Calculated properties

We ran r2SCAN+D3(BJ) on rhombohedral InSe (-2% biaxial strain in the (0001) plane) and found that its energy relative to the unstrained cell is 6.732 meV/atom and its mean in-plane stress, positive in tension is -1.854 GPa.

We ran r2SCAN+D4+SOC on Fr1 Li3 S2 (P-3m1) (+2% biaxial strain in the (10-10) plane) and found that its energy relative to the unstrained cell is 0.962 meV/atom and its mean in-plane stress, positive in tension is 0.227 GPa.

We ran PET-OMat-S (machine-learned potential) on ordered AlP0.6Sb0.4 (R3m) (-4.5% biaxial strain in the (10-10) plane) and found that its energy relative to the unstrained cell is 40.28 meV/atom and its mean in-plane stress, positive in tension is -5.975 GPa.

When alpha-MoTe2 (+1.5% shear strain between [1-100] and [0001]) is calculated with r2SCAN+rVV10, the energy relative to the unstrained cell is 0.327 meV/atom and the shear stress is 0.271 GPa.